First-principles data

Within r²SCAN+U, HfPuO$_{3}$ (Pnma, orthorhombic) is found to have an electron occupation of the 6d subshell per plutonium atom of 1.0, a centroid of the occupied Pu 6d PDOS (E$_{VBM}$ = 0) of -6.37 eV, an electron occupation of the 5f subshell per plutonium atom of 5.8, a centroid of the occupied Pu 5f PDOS (E$_{VBM}$ = 0) of -0.53 eV, an electron occupation of the 5d subshell per hafnium atom of 1.8 and a centroid of the occupied Hf 5d PDOS (E$_{VBM}$ = 0) of -6.98 eV.

SmIr2Ge2 (P4/nmm) was studied in r2SCAN, where its electron occupation of the 5d subshell per samarium atom equals 2.1, its barycentre of the filled part of the Sm 5d band referenced to the Fermi energy equals -2.79 eV, its electron occupation of the 5d subshell per iridium atom equals 8.1, its barycentre of the filled part of the Ir 5d band referenced to the Fermi energy equals -3.09 eV, its electron occupation of the 4s subshell per germanium atom equals 1.3 and its barycentre of the filled part of the Ge 4s band referenced to the Fermi energy equals -9.60 eV.

Sn$_{4}$Te$_{3}$S (R$\bar{3}$m, rhombohedral) was studied in r²SCAN+rVV10, where its electron occupation of the 5s subshell per tin atom equals 1.9, its barycentre of the filled part of the Sn 5s band referenced to the Fermi energy equals -6.72 eV, its electron occupation of the 5p subshell per tin atom equals 1.9, its electron occupation of the 5s subshell per tellurium atom equals 1.8, its barycentre of the filled part of the Te 5s band referenced to the Fermi energy equals -11.97 eV and its electron occupation of the 5p subshell per tellurium atom equals 4.3.

C13H7F4N (Pc) was studied in r²SCAN+rVV10, where its electron occupation of the 2p subshell per carbon atom equals 2.6, its centroid of the occupied C 2p PDOS (E$_{VBM}$ = 0) equals -5.29 eV, its electron occupation of the 1s subshell per hydrogen atom equals 0.7, its centroid of the occupied H 1s PDOS (E$_{VBM}$ = 0) equals -6.11 eV, its electron occupation of the 2p subshell per nitrogen atom equals 3.5 and its centroid of the occupied N 2p PDOS (E$_{VBM}$ = 0) equals -3.48 eV.